DFT results

CoSi in P63/mmc, started as wurtzite by SevenNet-l3i5 (machine-learned potential) -> energy relative to the P213 structure 690.0 meV/atom